| Formula | Space group | System | Method | Remark | Result |
|---|---|---|---|---|---|
| (100) HoVO4 surface | No. 141 | 7.1 Å film | GGA-PBEsol | doubtful: the cells may be in different spin or electronic states, so their differences needn't come from the stated change | surface energy 0.35 J m⁻² |
| M'-GdTaO4 | - | titanium replacing tantalum, 1 in 4 | r²SCAN | - | theoretical widest DOS gap near the Fermi level EF 3.951 eV; theoretical gap between the highest occupied and lowest unoccupied levels 0.000 eV |
| (110) Ti5CrRh4 surface | No. 123 | 8.4 Å film | GGA-PBEsol | - | mean NN distance 2.558 angstrom; separation of the film's two opposite outermost atomic planes 6.638 angstrom; shortest interatomic distance 2.463 angstrom |
| Zr3NiIrPdAl3 | No. 174 | - | LAK | - | atomic volume 17.5 Å³/atom |
| Ti2Co3Ni | No. 166 | molybdenum replacing titanium, 1 in 8 | HSE | doubtful: it includes the strain energy of another functional's geometry | substitution energy E_sub -8.77 eV |
| Ti4VBi2 | I4/mcm | - | MACE-MPA-0 (machine-learned potential) | - | G_VRH 41.68 GPa; VRH-averaged elastic modulus E 106.5 GPa; C11 153.1 GPa; C12 58.75 GPa; C13 42.33 GPa; C33 128.6 GPa |
| CdO | No. 186 | neutral cadmium interstitial, 32-atom cell, O-rich | r²SCAN+D3(BJ) | doubtful: it includes the strain energy of another functional's geometry | defect formation energy 4.06 eV |
| CsTlIn2I4 | No. 10 | neutral indium vacancy (site 1 of 2), 32-atom cell, from the pure elements | GGA-PBEsol | - | defect formation energy 0.75 eV |
| wurtzite InN | No. 186 | silver replacing indium, 1 in 18 | optB88-vdW | doubtful: it includes the strain energy of another functional's geometry | substitution energy E_sub 4.06 eV |
| SnTeS4 | No. 31 | 2D form, 2 layers | rVV10 | - | ionization potential 6.19 eV |
| (001) Pd5S2 surface | No. 15 | 5.3 Å film | HSE | - | WF 5.55 eV |
| Pb5Se2Te3 | I4/mmm | (100) surface, 6.7 Å film | HSE | doubtful: it includes the strain energy of another functional's geometry | surface energy 0.46 J m⁻² |
| Ba2TiO4 | No. 14 | bromine replacing oxygen (site 1 of 4), 1 in 16 | PBEsol+DMFT | - | largest screened d-shell local moment in the paramagnetic phase 0.846 Bohr magnetons; max. d-shell μ_inst 1.378 Bohr magnetons |
| PdSnSe4 | C2/m | neutral Sn-on-Se antisite (next to 1 Pd and 2 Sn), 36-atom cell, from the pure elements | r²SCAN+D3(BJ) | - | defect formation energy 1.09 eV |
| BaBe2ZnB2O6F2 | P-3 | neutral F vacancy, 42-atom cell | HSE | - | theoretical widest DOS gap near the Fermi level EF 4.504 eV; theoretical gap between the highest occupied and lowest unoccupied levels 1.735 eV; cell spin magnetic moment 1 Bohr magnetons; max. atomic spin moment ms 0.046 Bohr magnetons |
| Sc2Pd3Sn2 | R3m | (11-20) surface, 6.8 Å film | GGA-PBEsol | - | WF 4.04 eV |
| (010) Y6BSe3S2 surface | No. 12 | 17.6 Å film | r²SCAN | - | WF 2.45 eV |
| (100) HfNi2B2 surface | No. 139 | 10.2 Å film | vdW-DF3-opt1 | - | WF 4.68 eV |
| Cu2CdI4 | No. 42 | - | HLE16 | - | electron band mass 0.62 mₑ |
| Mg2Cd3ZnTe6 | Cm | neutral Zn-on-Mg antisite (site 2 of 2), 36-atom cell | HISS+SOC | - | theoretical widest DOS gap near the Fermi level EF 2.042 eV; theoretical gap between the highest occupied and lowest unoccupied levels 2.042 eV |
| (100) TiVAl2 surface | No. 139 | 7.7 Å film | HSE | - | WF 4.25 eV |
| Ag2ZrCl6 | No. 148 | - | GGA-PBEsol | - | formation energy -1.22 eV per atom |
| Ba2SrS3 | No. 71 | - | GGA-PBEsol | - | atomic volume 30.0 Å³/atom |
| NiRhCo8Pt | No. 8 | - | r²SCAN | - | atomic volume 11.6 Å³/atom |
| SrPt4In | No. 216 | aluminum replacing indium, 1 in 4 | LAK | - | density of states N(E) averaged over approximately EF ± 0.4 eV 0.416 states/eV per atom |
| Ta4V5WC5 | No. 156 | boron replacing carbon (site 1 of 5), 20% B | r²SCAN | - | unit-cell parameter a 3.014 angstrom; lattice constant c 23.52 angstrom; average of the 6 shortest interatomic distances from the doping site 2.133 angstrom; ΔV/V (per-atom volumes) 0.872 % |
| (11-20) Ti3WRu4 surface | No. 166 | 4.3 Å film | GGA-PBEsol | - | density of states N(E) averaged over approximately EF ± 0.2 eV 0.835 states/eV per atom |
| Sc4HfN4 | No. 166 | - | optB88-vdW | - | theoretical band gap 0.00 eV |
| YTiIr2Al | No. 119 | - | r²SCAN+SOC | - | theoretical band gap 0.00 eV |
| (110) TiV2 surface | No. 139 | 4.3 Å film | BEEF-vdW | - | density of states N(E) averaged over approximately EF ± 0.2 eV 1.822 states/eV per atom |
| Al | No. 157 | substitutional lead dopant (site 1 of 4), 1 in 54 | HSE | doubtful | density of states N(E) averaged over approximately EF ± 0.4 eV 0.400 states/eV per atom |
| ZrTiGeSi3 | No. 5 | - | GGA-PBEsol | - | density of states N(E) averaged over approximately EF ± 0.2 eV 0.356 states/eV per atom |